Computed values

Crystal, Space group, Method, Calculated minimum direct band gap with spin-orbit coupling [eV]
Ag2PoS3, Cc, DFT (r2SCAN), 0.57